Simulation summary

- niobium diarsenide (NbAs$_2$) (space group C2/m, no. 12), (1 1 0) slab, 9.3 Å film: WC WF 5.04 eV
- HfTiS2Se2 (space group Pm), sheet, 2 layers: rVV10 (remark: doubtful) WF 5.66 eV
- HfZr$_3$NbN$_5$ (space group Imm2, no. 44), (0 1 0) slab, 9.0 Å film: r²SCAN WF 2.24 eV
- Nb$_4$GaC$_2$P (space group P$\bar{6}$m2, no. 187), (11$\bar{2}$0) slab, 4.8 Å film: GGA-PBEsol WF 3.88 eV
- ordered Hf$_{0.5}$Ti$_{1.5}$Mn (space group P4/mmm, no. 123), (1 0 1) slab, 8.6 Å film: rMS-RPBEl (remark: doubtful) WF 3.61 eV
- HfTa$_4$Si$_3$ (space group I4/mcm, no. 140), (1 0 1) slab, 4.5 Å film: HISS WF 4.12 eV
- Si$_3$CSn$_2$ (space group Cm, no. 8), (0 1 0) slab, 7.7 Å film: r²SCAN WF 4.71 eV
- CaPtAuAl$_2$ (space group P4/nmm, no. 129), (1 0 0) slab, 4.3 Å film: HISS+SOC WF 3.30 eV
- Hf$_2$NbTe$_6$, V$_{\mathrm{Te}}^{0}$ defect (next to 3 Hf) in a sheet, 27-atom cell: optB88-vdW WF 4.86 eV
- Ta4GeSi, (101) film, about 8 Å thick, with Pb for the outermost Ge: GGA-PBEsol WF 4.14 eV
- VSn$_2$Se$_6$ (space group R$\bar{3}$, no. 148), isolated sheet, 1 layer: LDA (remark: not the ground state; doubtful) WF 6.03 eV
- Ru4Co, (0001) film, about 11 Å thick ({111} on the underlying cubic axes), with Fe for the outermost Ru: r²SCAN (remark: doubtful) WF 4.67 eV
- HfTaAg (space group P4/nmm, no. 129), (1 0 0) slab, 13.5 Å film: HSE06 WF 3.70 eV
- MnIr$_2$Al$_3$ (space group P4/mmm, no. 123), (1 0 1) slab, 11.2 Å film: r2SCAN+rVV10 WF 4.45 eV
- Cu$_5$Zn$_6$ (space group Immm, no. 71), (0 1 0) slab, 9.4 Å film: SG4 WF 4.19 eV
- CeNi$_2$Ge$_2$ (space group I4/mmm, no. 139), (1 0 0) slab, 6.1 Å film: PBEsol+SOC WF 3.89 eV
- ordered Zr$_{0.25}$Ti$_{0.75}$Se$_2$, V$_{\mathrm{Ti}}^{0}$ defect in a sheet, 36-atom cell: r²SCAN WF 6.02 eV
- YZnNiGe$_2$ (space group I$\bar{4}$m2, no. 119), (1 0 0) slab, 8.0 Å film: r²SCAN WF 4.09 eV
- CaAlSi (space group I4$_1$md, no. 109), (1 0 0) slab, 8.4 Å film: r²SCAN WF 3.67 eV
- NbRh (space group P2$_1$/m, no. 11), (0 1 0) slab, 9.1 Å film: GAM WF 4.35 eV
- HfPo (space group P6$_3$/mmc, no. 194), (11$\bar{2}$0) slab, 9.3 Å film: WC WF 3.60 eV
- BaGa2Ge2 (space group Cmcm), (110) surface, 12.2 Å film: r²SCAN WF 3.05 eV
- gadolinium monosilicide (GdSi), (010) surface slab, about 8 Å thick, with La for the outermost Gd: HISS WF 2.47 eV
- Mg$_4$CuIn (space group C2/c, no. 15), (0 0 1) slab, 9.9 Å film: WC WF 3.19 eV